Computed values

With PBEsol, we obtain for a neutral F vacancy (site 2 of 2) in RbBF4 in Cmcm (36-atom cell) a net spin magnetisation per cell of 1 μ_B and a maximum local spin moment of 0.127 μ_B.

Calculations on BiRuO3 in R3c with r2SCAN (remark: doubtful: it includes the strain energy of another functional's geometry) yield a heat of formation of -1.09 eV atom⁻¹.

With r2SCAN, we obtain for the P_{Al}^0 defect (next to 3 As and 1 P) in Al2PAs in R3m (64-atom supercell, referenced to the pure elements) an E_form of 3.31 eV.

Calculations on Ru2Ni3Si10 in Immm with LDA yield a near-Fermi-level density of states (DOS, window half-width ≈ 0.4 eV) of 0.297 states/eV per atom.